DFT-r2SCAN gives Mn₄Po₃Se [I-42m] a maximum on-site magnetic moment of 4.28 μB, a saturation magnetisation μ_0M_s of 0.00 T and a magnetic energy difference ΔE = E_other − EFM (lowest-energy other order) of -89 meV per magnetic atom.
r2SCAN+U predicts that Sc3TiO6 [Ia-3] (remark: the magnetic order is undecided) has a maximum on-site magnetic moment of 0.71 μB, a saturation magnetisation μ_0M_s of 0.10 T and a magnetic energy difference ΔE = E_other − EFM (lowest-energy other order) of 0.0 meV per magnetic atom.
r2SCAN+U gives Ca₃Fe₂Hf₂O₁₂Si [I4₁/acd] a maximum on-site magnetic moment of 3.78 μB, a saturation magnetisation μ_0M_s of 0.00 T and a magnetic energy difference ΔE = E_other − EFM (lowest-energy other order) of -14 meV per magnetic atom.
r2SCAN+U gives FeLi₂Ni₃O₈Sc₂ [C2] (remark: the magnetic order is undecided) a maximum on-site magnetic moment of 3.40 μB, a saturation magnetisation μ_0M_s of 0.15 T and a magnetic energy difference ΔE = E_other − EFM (lowest-energy other order) of -108 meV per magnetic atom.
DFT-r2SCAN gives Co₃FeGa₄ [P4/mmm] a maximum on-site magnetic moment of 2.36 μB, a saturation magnetisation μ_0M_s of 0.00 T, an unsigned degree of spin polarisation at EF of 0.00 % and a magnetic energy difference ΔE = E_other − EFM (lowest-energy other order) of -14 meV per magnetic atom.
r2SCAN+U predicts that Li2Ni31O32 [R-3m] has a maximum on-site magnetic moment of 1.66 μB, a saturation magnetisation μ_0M_s of 0.04 T and a magnetic energy difference ΔE = E_other − EFM (lowest-energy other order) of -105 meV per magnetic atom.
DFT-PBEsol predicts that O₁₂Ru₂Sr₇ [Pbam] has a maximum on-site magnetic moment of 1.41 μB, a saturation magnetisation μ_0M_s of 0.00 T and a magnetic energy difference ΔE = E_other − EFM (lowest-energy other order) of -51 meV per magnetic atom.
DFT-r2SCAN predicts that O₂₈Ta₃TcThY₁₁ [P2] has a maximum on-site magnetic moment of 1.75 μB, a saturation magnetisation μ_0M_s of 0.00 T and a magnetic energy difference ΔE = E_other − EFM (lowest-energy other order) of -3 meV per magnetic atom.